Calculated properties

1. Y3Ga5O12 in Ia-3d, (100) surface, another cut: r2SCAN (remark: may be polar) surface energy 2.07 J/m²
2. LaAs2 in P21/c, (101) surface: PBEsol ionization energy 4.25 eV
3. Ti2CoAl3 in P63/mmc: r2SCAN shear modulus 100 GPa, Young's modulus 241 GPa
4. In₃GaTe₄ in I4̄2m: r²SCAN+rVV10 formation energy -0.36 eV per atom
5. hexagonal MnFeP: r2SCAN density 6.83 g/cm³, energy above competing phases -74 meV/atom, cohesive energy 4.30 eV/atom, states at Fermi level 0.26 per eV per atom
6. NaLi₂In₃Rh₄F₂₄ in R3̄: r2SCAN share of the equilibrium shape on its main form of face 47 %, flatness of the equilibrium shape 2.13, elongation of the equilibrium shape 1, sphericity of the equilibrium shape 0.82, formation energy of a 5 nm particle -2.297 eV per atom
7. MgV₂O₆ in P3̄1m: r2SCAN shear modulus 80 GPa, Young's modulus 203 GPa
8. Ni₂Te₃O₈ in C2/c: r²SCAN+U largest atomic moment 1.70 μB, magnetisation 0.00 T, lead of parallel spins over the best other order -8 meV per magnetic atom